Within PBEsol, orthorhombic barium palladium arsenide Ba2Pd3As3 (Immm, #71) is found to have a formation energy per atom of -0.86 eV/atom.